ordered Ta$_{7}$W$_{0.5}$Mo$_{0.5}$ (space group P4/mmm) was studied in r²SCAN, where its states at the Fermi level per eV per atom of its element (Ta 5d) equals 0.98, its states at the Fermi level per eV per atom of its element (W 5d) equals 0.75 and its states at the Fermi level per eV per atom of its element (Mo 4d) equals 0.77.
Within r²SCAN, Ga$_{12}$Zn$_{6}$Ag (space group R-3) is found to have an electrons per atom (filled shells, Ag 4d) of 9.7, a band centre from the Fermi level (filled shells, Ag 4d) of -5.54 eV, an electrons per atom (filled shells, Zn 3d) of 9.9, a band centre from the Fermi level (filled shells, Zn 3d) of -7.82 eV, an electrons per atom (filled shells, Ga 4s) of 1.3 and a band centre from the Fermi level (filled shells, Ga 4s) of -6.16 eV.
AlTa6C3S6 (space group C2/m) was studied in r²SCAN, where its electrons per atom (filled shells, Al 3p) equals 1.7, its electrons per atom (filled shells, Ta 5d) equals 3.8, its electrons per atom (filled shells, C 2p) equals 3.3, its band centre from the Fermi level (filled shells, C 2p) equals -5.25 eV, its electrons per atom (filled shells, S 3p) equals 4.6 and its band centre from the Fermi level (filled shells, S 3p) equals -4.58 eV.
Within r²SCAN+rVV10, C$_{4}$H$_{6}$Cl$_{4}$N$_{2}$Te (space group P-1) is found to have a distance to the next valence band of 0.01 eV.
KYGe2O6 (space group C2/c) was studied in r²SCAN, where its electron mass (at 6° from the normal to the ab plane) equals 0.40 m_e, its electron mass (at 6° from a) equals 0.51 m_e and its electron mass (along b) equals 0.58 m_e.
Within r²SCAN with spin–orbit coupling, AuNa$_{2}$Sb (space group Cmcm) is found to have a valence spin splitting of 0.00 meV, a valence spin splitting coefficient α of 0.00 eV Å, a conduction spin splitting of 0.00 meV and a conduction spin splitting coefficient α of 0.00 eV Å.
Within r²SCAN+rVV10, C$_{15}$H$_{19}$NO (space group P-1) is found to have an elastic constant (C44) of 6.0 GPa, an elastic constant (C55) of 3.5 GPa, an elastic constant (C66) of 3.7 GPa, an elastic constant (C14) of -0.4 GPa, an elastic constant (C15) of -1.2 GPa and an elastic constant (C16) of -0.6 GPa.
Lu$_{5}$Ge$_{3}$C (space group P6$_{3}$/mcm) was studied in r²SCAN, where its absorption of a small sphere in water (400 to 700 nm) equals 14 μm²/μm³ and its absorption of a small sphere in water (700 to 1350 nm) equals 5.7 μm²/μm³.
Pt$_{4}$MnLa$_{2}$Si$_{3}$ (space group P-4m2) was studied in r²SCAN, where its volume equals 18.6 Å³ per atom.
Sn$_{6}$Se$_{5}$S (space group C2/m) was studied in r²SCAN+rVV10, where its reflectance (450 nm) equals 68 %, its reflectance (550 nm) equals 62 %, its reflectance (633 nm) equals 60 % and its reflectance (650 nm) equals 60 %.
Within r²SCAN, WGd$_{2}$O$_{6}$ (space group P2/c) is found to have a bulk modulus of 158 GPa.
Within HSE06, RbKOHCl (space group P2$_{1}$/m) is found to have a calculated least direct gap of 5.43 eV and a calculated band gap with spin-orbit coupling of 5.41 eV.
Cu3SbSe4 (space group I-42m) was studied in r²SCAN, where its mean interband ε2 from 800 to 2500 nm equals 13.
The 119Sn Mössbauer spectrum of Sn$_{4}$IrRh$_{3}$ (space group Pm) was studied in r²SCAN, where its mean isomer shift against CaSnO3 or SnO2 equals 1.71 mm/s.
Ni$_{4}$YbAs$_{2}$ (space group P4$_{2}$/mnm) was studied in r²SCAN, where its states at the Fermi level equals 0.89 per eV per atom.
Within r²SCAN, Bi$_{2}$Ba$_{6}$Te$_{3}$O$_{18}$ (space group Immm) is found to have a field gradient Vzz (Bi) of -1.54 ×10²¹ V/m², a field gradient's asymmetry (Bi) of 0.35, a quadrupole coupling size (Bi) of 15.7 MHz and a highest NQR line (Bi) of 2.59 MHz.